First-principles data

formula; symmetry; functional; calculated E_gap [eV]
monoclinic Rb₃Ce₂YTe₆; C2/m, monoclinic; DFT-HSE06; 2.19